Computed values

compound, space group, case, functional, remark, result
cubic ZrC, Fm-3m, "solute Pt atoms, chemical potentials bounded by the elemental phases or spontaneous vacancy formation, competing compounds not considered", RPBE on r2SCAN geometries, not checked against measurements, "equilibrium activation energy of diffusion as an interstitial, from its most stable site (Zr-rich) 5.78 eV; equilibrium activation energy of diffusion as an interstitial, from its most stable site (C-rich) 5.10 eV"
zincite (ZnO), -, "Ag–Sn defect pair (Ag_Zn–Sn_Zn), charge +1, atom: Sn with 5 O at 1.97 to 2.11 Å, part of the defect", HSE06 ΔSCF on r2SCAN geometries, "such values missed their lab check, which had only other elements", core-level Sn 3d binding-energy shift (relative to Sn on Zn's site at charge +2) -1.20 eV
dissociation of adsorbed CH3CH(CH3)OH into adsorbed CH3CH(CH2)OH and H on Ir(111) with 1.9 preadsorbed Cp ligands per nm², -, surface cell area 1.61 nm², r2SCAN+rVV10//rev-vdW-DF2, the same calculation in rev-vdW-DF2 missed its lab check on clean surfaces' barriers; the layer has a lower arrangement that the search missed; it binds differently on the clean surface; the clean surface's cell may differ in width, "energy of the transition state less that on the clean surface, both relative to the gas 0.36 eV"
bare Mo(110) slab, -, "one impact of a neutral 25 eV He atom, at normal incidence, aiming point 0.1 Å from the highest Mo atom, line of incidence 0.10 Å from surface Mo and 1.47 Å from Mo at a depth of 2.1 Å, substrate at 0 K, depths relative to the highest substrate atom, positive into the substrate", r2SCAN molecular dynamics, "one trajectory, not a mean", depth of the projectile (at 0.4 fs) -3.42 Å; depth of the projectile (at 2.2 fs) -2.77 Å; depth of the projectile (at 4.1 fs) -2.12 Å; depth of the projectile (at 6 fs) -1.47 Å; depth of the projectile (at 8.5 fs) -0.94 Å; depth of the projectile (at 9.6 fs) -1.10 Å
β-phase ZrF4(100) with a single added ZrF4 unit, -, "reaction Zr* + 4 F* + H2O(g) → ZrF3(OH)(g) + HF(g) at the added Zr atom (originally bonded to 6 F), 1.54 nm² surface cell", r2SCAN+rVV10, this method missed its lab check on which materials etch, overall reaction energy per atom removed 2.56 eV
β-Ga2O3, C2/m, "Li–H defect pair (Li_Ga–H_i), charge +1, spin 1, on the Ga site with 4 O at a mean 1.84 Å, about Cs symmetry, nucleus: Ga with 4 O at 1.82 to 1.85 Å, 3.25 Å from the atom with the most spin", PBEsol on HSE06 geometries, the isotropic part lacks core polarization, isotropic ⁶⁹Ga hyperfine coupling a -25.9 MHz; axial ⁶⁹Ga hyperfine coupling b (A∥ = a + 2b) 0.65 MHz
amorphous indium gallium zinc oxide with an atomic ratio of In:Ga:Zn = 1:3:6, -, "Zn atom (bonded to 4 O; 3.95 Å from the defect) at interstitial H (charge +1; as a hydroxyl; nearest metals Zn at 2.5 Å, Zn at 2.5 Å, Zn at 2.6 Å, Ga at 3.1 Å and In at 3.6 Å)", LAK on r2SCAN geometries, such values missed their lab check; a learned potential made the glass; includes a lasting rearrangement of the glass, quadrupole coupling C_Q of ⁶⁷Zn -11.7 MHz
penetration of atomic nitrogen into the aluminum-terminated (110) surface of Al3Ta, -, "4.3 at./nm² of adsorbed N (3 per simulation cell), surface-to-subsurface migration of the weakest-bound atom between its most stable sites, final depth up to 2.15 Å, others as surface spectators", RPBE on rescaled rev-vdW-DF2 geometries, not checked against measurements, overall barrier (without zero-point energy) 1.13 eV
TS3 for Si–Ge bond cleavage in SiH2(GeH3)-GeH3 (SiGe cluster model) by aqueous HF2⁻, -, "4 further explicit waters, etchant at 1 mol/L, associative path; at this point: Si-F forms and 2 H transfers", B3LYP-D4/C-PCM, -, Si-Ge distance (bond to the leaving group) 4.654 Å; magnitude of the imaginary frequency 162 cm-1; Si-F distance (forming bond) 2.300 Å; angle between the forming bond and the bond to the leaving group 92 degrees
cyclo[C(CHCH2)CH(O)CHCHCH] adsorbed on Rh(100), -, -, RPBE//rev-vdW-DF2, the same calculation in rev-vdW-DF2 missed its lab check, "formation energy (against CH4(g), H2O(g) and H2(g)) 8.80 eV"
H3PO4-promoted aqueous hydrolysis of the Si-H bond of the native-oxide-on-silicon model cluster Si(OSiH3)(SiH3)2-H, -, "with 3 extra explicit water molecules and 1 M etchant, via an associative route", LC-ωPBE-D3(BJ)/SMD//B3LYP-D4, this method missed its lab check, "Gibbs energy barrier at 25 °C (largest rise from the reactants or any minimum reached first) 97.8 kJ/mol; log10 of the Eyring rate per bond in s⁻¹ (25 °C, 1 mol/L of etchant) -4.3"
"ruthenium(0001) carrying a quarter monolayer of oxygen in hcp hollows, (2×2)", -, "band of the rock of CH3 bonded to N (the highest in wavenumber of 3 such; one mode per cell) at the reacting site after the step SiMe3(NMe2) → SiMe3* + NMe2*, cell area 1.0 nm²", r2SCAN+rVV10, such values missed their lab check in r2SCAN+rVV10; the product may have lower forms, harmonic wavenumber 1209 cm-1
monoclinic HfO2, P2_1/c, "W interstitial, net spin moment: 1 μB for charge +1, 0 μB for charge 0", DD-r2SCAN, the spin is unsure; such values missed their lab check, "relaxation energy (charge +1, from the geometry of charge 0) 0.92 eV; Huang Rhys factor (charge +1, from the geometry of charge 0) 28; effective phonon energy (charge +1, along the +1/0 configuration coordinate) 26 meV; relaxation energy (charge 0, from the geometry of charge +1) 0.83 eV; Huang Rhys factor (charge 0, from the geometry of charge +1) 25; effective phonon energy (charge 0, along the +1/0 configuration coordinate) 25 meV"
S substituting for Co at the coincidence interface of Si-terminated CoSi2(111) with Ru(0001), -, "one solute atom per 0.86 nm², with Ru strained 2% and 2% to fit a 7:13 surface-cell match at 5.2° rotation", r2SCAN meta-GGA, "not checked against measurements; an idealized interface, with no sites tried inside the Ru", segregation energy from a substitutional site in bulk CoSi2 (negative if bound) (most stable site) -0.30 eV
4H-SiC, -, "N–vacancy defect pair (N_C–v_C), C h site and C k site, spin polarization 0 μB at q=+1, 1 μB at q=0, metastable atomic arrangement at q=+1", HISS, "from an extrapolated curve; such barriers missed their lab check, and real ones can be far lower", classical capture barrier from the configuration-coordinate curves (electron capture at charge +1) 0.55 eV
β-phase Si3N4 (0001) surface with areal densities of 6.0 NH2/nm² and 6.0 NH/nm², -, "band of the bend of NH bonded to two Si (the 3rd highest in wavenumber of 3 such; one mode per cell) at the reacting site after the step N-H* + HfBr4 → N-HfBr3* + HBr, cell area 1.5 nm²", r2SCAN+rVV10, not checked against measurements; the product may have lower forms, "infrared intensity (per cell, field normal to the surface) 1.3 km/mol"